Calculated properties

| Compound | Space group | Case | Functional | Remark | net spin magnetic moment per cell [Bohr magnetons] | Maximum spin magnetic moment on a single atom [Bohr magnetons] |
|---|---|---|---|---|---|---|
| Al$_2$Te$_2$ClI | Cm, No. 8 | Hg$_{\mathrm{Al}}$ defect (next to 1 Cl), substitution level 1/12 | r2SCAN+D3(BJ) | - | 1 | 0.402 |
| In$_6$GaAlP$_8$ (indium gallium aluminum phosphide) | R3m, No. 160 | neutral V$_{\mathrm{P}}$ defect (site 4 of 8), supercell of 48 atoms | LDA | doubtful | 0.496 | 0.132 |
| scheelite-type ZrGeO$_4$ | - | P$_{\mathrm{Ge}}$ defect, substitution level 1/10 | N12 | - | 0.995 | 0.244 |
| La$_2$MoO$_6$ (lanthanum molybdenum oxide) | I4$_1$/acd, No. 142 | Cu$_{\mathrm{Mo}}$ defect, substitution level 1/4 | GGA-PBEsol | - | 5 | 1.023 |
| rock-salt MgSe | Fm-3m | Mn substituting for Mg, 1 in 27 | MS1 | - | 5 | 4.455 |
| MoO3-II | P21/m | Lu substituting for Mo, 1 in 8 | rVV10 | - | 3 | 1.350 |
| wolframite-type MgMoO4 | P2/c | Pb substituting for Mo, 1 in 4 | GGA-PBEsol | - | 2 | 0.442 |
| MnZnF$_4$ (manganese zinc fluoride) | Pnc2, No. 30 | neutral Zn$_{\mathrm{Mn}}$ defect, supercell of 24 atoms | GGA-PBEsol | not the ground state | 15 | 4.322 |
| ilmenite-type ZnSnO$_3$ | R$\bar{3}$, No. 148 | substitutional vanadium impurity at the zinc site, doped with 25% vanadium | GGA-PBEsol | doubtful: the moment doesn't fit the electron count, so bands are partly filled on this k-mesh | 2.469 | 1.884 |
| InGa$_2$Al$_5$N$_8$ (indium gallium aluminum nitride) | P3m1, No. 156 | neutral V$_{\mathrm{N}}$ defect (site 7 of 8), supercell of 64 atoms | r²SCAN | - | 1 | 0.056 |
| BaAlSiF | P4/nmm, No. 129 | neutral V$_{\mathrm{Si}}$ defect, supercell of 32 atoms | WC | doubtful: the moment doesn't fit the electron count, so bands are partly filled on this k-mesh | 0.883 | 0.088 |
| PoSbBr | P3m1, No. 156 | Sc$_{\mathrm{Po}}$ defect, substitution level 1/9 | r2SCAN+rVV10 | - | 1 | 0.096 |